First-principles data

1. SiO₂(101) surface (α-cristobalite) bearing 4.9 OH/nm² as single silanols, reaction O-H* + SiH3(NSi2H6) → O-SiH3* + disilazane (first ligand exchange), 1.63 nm² slab cell: rev-vdW-DF2//r²SCAN+rVV10 (remark: not checked against measurements) adsorption energy before reaction, E(adsorbed) − E(separated) -0.49 eV, E_rxn (separated products vs. separated reactants) -0.45 eV, E_rxn with the gaseous product still adsorbed, relative to the separated reactants -0.82 eV, E_des of the gaseous product 0.37 eV
2. Si(100)-(2×1), with one H on each dimer atom, etch step (*Si)2SiF2 + HF(g) → (*Si)SiF3 + *SiH (HF breaking the Si-Si back bond; once the site has reacted with 1 HF), 1.18 nm² cell: ωB97M-V//r²SCAN+rVV10 (remark: not checked against measurements) E_ads of the reactant prior to reaction (more negative = stronger binding) -0.28 eV, ΔE from the separated reactants to the product -1.32 eV